DFT results

## 4H-SiC [P63mc], Cd substituting for Si (Cd_{Si}), at a hexagonal (h) Si lattice site, total spin moment 2 μB in the 0 charge state and 1 μB in the -1 charge state
HSE results
remark: such values missed their lab check
lattice relaxation energy in charge state 0, starting from the relaxed structure of charge state -1: 0.28 eV
electron–phonon coupling strength (Huang–Rhys factor) in charge state 0, from the geometry of charge state -1: 5.1
energy of the effective phonon mode at charge 0, 1D configuration coordinate for the 0/-1 transition: 45 meV
lattice relaxation energy in charge state -1, starting from the relaxed structure of charge state 0: 0.31 eV
electron–phonon coupling strength (Huang–Rhys factor) in charge state -1, from the geometry of charge state 0: 5.0
energy of the effective phonon mode at charge -1, 1D configuration coordinate for the 0/-1 transition: 52 meV

## surface reaction CH3C(CH)CC(CH2)CH3_ads → CH3C(CH)CC(CH)CH3_ads + H_ads on single-crystal Ru(10-11)
rev-vdW-DF2 results
d(C–H) at the transition state for the bond being cleaved: 1.54 Å
modulus of the imaginary harmonic frequency of the transition structure on a rigid slab: 825 cm^-1
net Bader charge of the adsorbate at the transition state: -0.92 e
ZPE difference between transition state and initial state: -0.14 eV

## amorphous In-Ga-Zn-O (In:Ga:Zn = 5:1:3), In atom (bonded to 5 O; 2.94 Å from the defect) at an O vacancy (charge +2; the missing O was bonded to 3 In; nearest metals In at 2.3 Å, In at 2.6 Å, In at 2.6 Å, Zn at 2.9 Å and In at 2.9 Å)
HSE06 on r2SCAN geometries results
remark: such values missed their lab check, which had only other elements; a learned potential made the glass
¹¹⁵In C_Q: 275 MHz

## Ir [Fm-3m], free-standing 0.68 nm thick (110) film, slab of 5 atomic layers, ordered Cl adlayer (9.5 atoms/nm²) on the top surface
RPBE on rescaled r2SCAN geometries results
remark: not checked against measurements; the adsorbed atoms are so close that they probably repel and overlap
adsorption energy per Cl atom relative to ½ Cl2 (negative = bound, no ZPE): -1.21 eV

## gas-phase unimolecular decomposition of the V(SH)4 cation to the V(SH)3 cation and neutral SH
ωB97M-V//ωB97X-D3(BJ) results
remark: not checked against measurements; unsure, as CCSD(T) disagrees
dissociation energy at 0 K: 2.38 eV

## isolated Ar⁰–Bi⁰ atom pair, lowest-energy spin-unrestricted solution found
scalar-relativistic r2SCAN results
2M_S at R = 0.7 Å: 3
2M_S at R = 0.8 Å: 3
2M_S at R = 0.9 Å: 1
2M_S at R = 1 Å: 1
2M_S at R = 1.1 Å: 1
2M_S at R = 1.2 Å: 1

## CuAu-type In0.5Ga0.5As, Zr substituting for Ga (Zr_{Ga}), alternating In and Ga (001) planes (real alloy largely random), charge state +1
r²SCAN results
average Bader charge of 4 As atoms 2.6 Å from the defect center: -0.94 e
average Bader charge of 8 In atoms 4.2 Å from the defect center: 0.71 e
average Bader charge of 3 Ga atoms 4.2 Å from the defect center: 0.68 e

## polar orthorhombic (Pca21) Hf0.5Zr0.5O2 with Co on 3.12% of the cation sites and compensating vacancies on 1.56% of the O sites, relaxed lattice parameters and positions (zero stress), one Zr16Hf15CoO63 SQS, no configurational averaging
DFT-LDA results
remark: not checked against measurements; the gap is narrow, which makes responses unsure
direction-averaged optical permittivity: 5.37

## the reaction SiF3CH3* → SiF2CH3* + F* on Si-terminated C49-TiSi2(021) (axes a < c < b)
rev-vdW-DF2 results
remark: DFT didn't follow the whole path
d(Si–F) at the transition state for the bond being cleaved: 1.76 Å
modulus of the imaginary harmonic frequency of the transition structure on a rigid slab: 83 cm^-1
net Bader charge of the adsorbate at the transition state: -0.35 e
ZPE difference between transition state and initial state: -0.03 eV

## amorphous In-Ga-Zn oxide (In:Ga:Zn = 1:2:1), O atom (bonded to 2 In and 1 Ga; 2.92 Å from the defect) at an O vacancy (charge +2; the missing O was bonded to 2 In and 1 Ga; nearest metals In at 2.4 Å, Ga at 2.6 Å, Ga at 2.8 Å, In at 3.0 Å and Ga at 3.2 Å)
HSE06 on r2SCAN geometries results
remark: such values missed their lab check; a learned potential made the glass
C_Q(¹⁷O): 5.19 MHz

## amorphous InZnO_x (In/Zn = 1/3), Zn atom (bonded to 4 O at 1.90 to 2.04 Å), melt-quench model no. 1, without defects
LAK on r2SCAN geometries results
remark: such values missed their lab check; a learned potential made the glass
⁶⁷Zn quadrupolar coupling constant C_Q: -25.2 MHz

## monoclinic HfO2, B interstitial defect (B_{i}), charge -2, spin 1/2, about C1 symmetry, nucleus: Hf with 7 O at 2.12 to 2.34 Å and 1 B at 2.26 Å, 2.26 Å from the atom with the most spin
r2SCAN on HSE06 geometries results
remark: hardly checked against measurements for such a metal; this charge is never the stable one; the orbital term is left out, and may be large; the isotropic part lacks core polarization
isotropic component of the ¹⁷⁷Hf hyperfine tensor: 11.0 MHz
axial part (A∥ − A_iso)/2 of the ¹⁷⁷Hf hyperfine tensor: 2.62 MHz

## loss of one H atom from adsorbed CH3NCH2CHN(CH2)CH3 to the Co/Si-terminated CoSi(100) surface, leaving CH3N(CH2)CHCHNCH3* and H*
harmonic transition-state theory on rev-vdW-DF2 results
remark: this method missed its lab check on barriers
log10(kf/s⁻¹) at 200 °C: 4.1
log10(kf/s⁻¹) at 300 °C: 5.7
log10(kf/s⁻¹) at 400 °C: 6.9
log10 of the reverse rate coefficient in s⁻¹ per surface site at 300 °C, for unit coverages of the reacting species: 3.8

## gas-phase dissociative electron attachment e⁻ + SiCl2(SMe2) → SiCl2⁻ + Me2S
ωB97M-V//ωB97X-D3(BJ) results
remark: not checked against measurements
thermodynamic energy threshold E_thr at 0 K: -0.37 eV

## one Ta atom on substrate-free monolayer 1H-TaS2 with an isolated O_S point defect in the top S sublayer, adsorption minimum, atom coming from beneath the sheet
rev-vdW-DF2 results
remark: the same calculation in r2SCAN+rVV10 missed its lab check
height relative to the layer mid-plane (negative below): -1.85 Å

## anatase TiO2, H interstitial defect (H_{i}), in the q = +1 charge state
r²SCAN results
remark: such values missed their lab check
O 1s EB(defective) − EB(pristine) in the initial-state picture for an atom 1.0 Å from the defect centre: 0.87 eV
initial-state O 1s core-level binding-energy shift relative to the perfect crystal, averaged over 2 atoms 2.1 Å from the defect center: 0.03 eV
O 1s EB(defective) − EB(pristine) in the initial-state picture for an atom 2.5 Å from the defect centre: 0.08 eV
O 1s EB(defective) − EB(pristine) in the initial-state picture for an atom 2.7 Å from the defect centre: 0.08 eV
initial-state O 1s core-level binding-energy shift relative to the perfect crystal, averaged over 2 atoms 2.9 Å from the defect center: 0.11 eV
O 1s EB(defective) − EB(pristine) in the initial-state picture for an atom 3.0 Å from the defect centre: 0.06 eV

## wurtzite AlN doped with 25% Y on the cation sites, no applied stress, one SQS realization with cell contents Al36Y12N48, uniformly poled (one domain)
DFT-LDA results
remark: not checked against measurements
C11: 283 GPa
C12: 139 GPa
C13: 124 GPa
C33: 251 GPa
C44: 83 GPa

## Yb-doped tetragonal (P42/nmc) Hf0.5Zr0.5O2 with Yb on 18.8% of cation sites and compensating vacancies on 4.69% of O sites, relaxed lattice parameters and positions (zero stress), one Hf13Zr13Yb6O61 SQS, no configurational averaging
GGA-PBEsol results
remark: the same calculation in r2SCAN+rVV10 missed its lab check; the tetragonal cell is distorted, and is tetragonal only on average; nearer to cubic than to tetragonal
mean static dielectric constant at fixed strain: 33.4
smallest principal component of the clamped static dielectric tensor: 28.7
intermediate principal static dielectric constant at constant strain: 31.4
largest principal static εr at constant strain: 40.0

## H at the Cu(111)/Al-terminated wurtzite AlN(0001) coincidence interface, areal solute density 1/0.72 nm⁻², commensurate 13:9 surface cells, θ = 13.9°, ε(AlN) = -2.2%, -2.2%
r²SCAN results
remark: not checked against measurements; an idealized interface, with no sites tried inside the AlN; the conductor would break within itself first
free-surface segregation energy from an interstitial site in bulk Cu (negative if bound), solute on the Cu fracture surface: -0.76 eV

## GaN(10-10) with all top-layer Ga and N atoms singly terminated by OH and H, respectively, etch step *Ga + *OH + HF(g) → *Ga-F + H2O(g) (HF turning OH into H2O), cell area 0.99 nm²
r2SCAN+rVV10 results
remark: charges from the smooth valence density
q_Bader(reacting O) at the TS: -1.34 e
q_Bader(reacting F) at the TS: -0.81 e
q_Bader(reacting H) at the TS: 0.70 e

## amorphous InGaZnO4 of low density (5.24 g/cm³), O atom (of a hydroxyl; neighbours Zn at 2.11 Å (which has 4 O), In at 2.28 Å (6 O), In at 2.37 Å (6 O); H at 0.975 Å; 0.97 Å from the defect) at interstitial H (charge +1; as a hydroxyl; nearest metals Zn at 2.5 Å, Zn at 2.5 Å, In at 2.8 Å, In at 2.8 Å and Ga at 2.9 Å)
LAK ΔSCF on r2SCAN geometries results
remark: a learned potential made the glass; includes a lasting rearrangement of the glass; without the cell's charged background, about 0.2 eV higher per unit of positive charge
O 1s core-level shift (CLS) from the mean O binding energy in the pristine film: 1.62 eV

## amorphous In-Ga-Zn-O (In:Ga:Zn = 2:1:3), O atom (bonded to 2 In and 2 Zn; 3.42 Å from the defect) at an O vacancy holding one H (charge +1; as H on metal; the missing O was bonded to 2 In and 2 Zn; nearest metals In at 1.9 Å, Zn at 1.9 Å, In at 2.4 Å, Zn at 2.4 Å and Zn at 3.7 Å)
HSE06 on r2SCAN geometries results
remark: such values missed their lab check; a learned potential made the glass
C_Q(¹⁷O): -1.37 MHz

## TS of Si(OCH3)3(CH2CH2CH3) + Si(OH)(CH3)(OSiH3)2 → Si(CH3)(OSiH3)2(OSi(OCH3)2(CH2CH2CH3)) + CH3OH (gas phase), singlet path; second reactant: a molecular model of a silanol beside a methyl; surface modeled: a low-k organosilicate
ωB97X-D3(BJ) results
absolute frequency of the imaginary mode: 859 cm^-1
q_Hirshfeld (first reactant fragment): 0.11 e

## the aqueous cleavage of the Si-O bond of Si(OH)2-O in the ring Si(OH)2O(Si(OH)2O)3 (a cluster model of SiO2) by F⁻, 3 further explicit waters, etchant at 1 mol/L, associative path
ωB97M-V/SMD//B3LYP-D4 results
remark: this method missed its lab check
in vacuo electronic energy contribution to the free energy of activation at 25 °C: 52.8 kJ mol⁻¹
continuum solvation contribution to ΔG‡ at 25 °C: -6.7 kJ mol⁻¹
zero-point vibrational energy (ZPVE) contribution to the Gibbs energy of activation at 25 °C: 0.8 kJ mol⁻¹
thermal enthalpy contribution to ΔG‡ at 25 °C: -1.2 kJ mol⁻¹
−TΔ‡S (25 °C): 2.2 kJ mol⁻¹

## substitutional Cl on the Te site in freestanding 2H-WTe2 monolayer
HSE results
remark: depends on the cell's size; a lower bound, as the guest's own compounds aren't counted; not checked against measurements
E_form of the neutral defect, W-rich, Cl reference: Cl2 gas: 0.50 eV
E_form of the neutral defect, Te-rich, Cl reference: Cl2 gas: 0.70 eV

## diamond (C), diffusion of C-site B via C vacancies, path: the lowest for long-range travel, charge -2
GGA-PBEsol results
remark: the pair may not be bound
diffusion barrier: 3.35 eV

## intermediate in the aqueous cleavage of the Si-O bond of Si(OH)3-OB(OH)3⁻ (a cluster model of borosilicate glass) by HF, 3 further explicit waters, etchant at 1 mol/L, associative path; at this point: adduct
B3LYP-D4/C-PCM results
r(Si–O_leaving): 1.896 Å
length of the new Si-F bond: 1.704 Å
new bond–leaving group bond angle: 177 °

## α-quartz SiO2 [P3221], interstitial O, charge -1, spin 1/2, about C1 symmetry, nucleus: O with 2 Si at 1.69 to 1.80 Å, part of the defect, 1.98 Å from the atom with the most spin
PBEsol on HSE06 geometries results
remark: the sign means little, as η is near 1
oxygen-17 quadrupole coupling constant (QCC): 5.78 MHz

## an O vacancy with added NH near the interface of amorphous HfO2 on amorphous In2O3, 6.5 Å into the amorphous In2O3 from interface 1
HSE results
remark: one site in one model; the passivant doesn't stay bonded at the defect
net magnetic moment (spin only) in charge state +1: 1 μ_B
max. Hirshfeld spin per atom (N, q = +1): 0.83 μ_B

## bare Mo(110), tetrakis(tert-butoxo)hafnium adsorbed, 1.54 nm² cell, gas at 10 Pa
transition-state theory on optB88-vdW//r2SCAN+rVV10 results
remark: not checked against measurements
log10 θeq of the intact molecule at 250 °C, neglecting reactions: 0.0

## HfSiO4 [I41/amd], interstitial H, net spin 0 μB at charge +1 and 1 μB at charge 0
HISS + one-dimensional multiphonon theory with HSE06 coupling results
remark: one charge is never the lowest (negative U); the carrier changes its orbital on the way; one vibration describes it poorly; from an extrapolated curve; other routes probably dominate; such values missed their lab check badly, and real capture can be far faster
electron capture cross-section σn at 300 K via direct multiphonon emission, defect charge q = +1 before capture: 7.2e-22 cm²

## clean Si(001)-2×1, strained by −3.0% in its plane, reaction Ge (adatom) + Si (top layer) → Ge (top layer) + Si (adatom) (an adatom's exchange into the top layer), 2.22 nm² cell
HSE06-D3(BJ)//r2SCAN+rVV10 results
remark: not checked against measurements
reaction energy: 0.30 eV
E_rxn to the product, at the best site located: 0.08 eV